First-principles data

Within rev-vdW-DF2, Mo(CH2CHCHCH2)3* → Mo(CH2CHCHCH2)2(CH2CHCHCH)* + H* on Mo(110) already carrying 1.7 × 10¹⁴ CH2CHCHCH2/cm² (in-plane cell area 1.75 nm²) (remark: this method missed its lab check on clean surfaces' barriers; the clean surface was searched harder than the layer) is found to have an E_TS(covered) − E_TS(clean), both relative to the gas phase of 2.81 eV.
Within optB88-vdW//rev-vdW-DF2, O2* dissociation to 2 O* on acac/Rh(211) at 1.7 acac/nm² (1.78 nm² cell, acac: acetylacetonate) (remark: the same calculation in rev-vdW-DF2 missed its lab check on clean surfaces' barriers; the clean surface's value is doubtful; the clean surface's cell may differ in width) is found to have an E_TS(covered) − E_TS(clean), both relative to the gas phase of -0.11 eV.
Within RPBE//rev-vdW-DF2, the NH3* → NH2* + H* step on an Ru(0001) slab with 3.1 Me-amd per nm² already adsorbed (1.59 nm² cell, Me-amd: N,N'-dimethylacetamidinate) (remark: the clean surface's cell may differ in width) is found to have an E_TS(covered) − E_TS(clean), both relative to the gas phase of 0.78 eV.
Within RPBE//rev-vdW-DF2, the reaction Ir(EtCp)(cod)* → Ir(EtCp)* + cod* on Ir(111) precovered with 5.6 CO per nm² (1.61 nm² cell, cod: 1,5-cyclooctadiene) (remark: the barrier may be too high, as the path starts above the reactants' lowest state; DFT didn't follow the whole path; the clean surface's value is doubtful) is found to have an E_TS(covered) − E_TS(clean), both relative to the gas phase of 1.71 eV.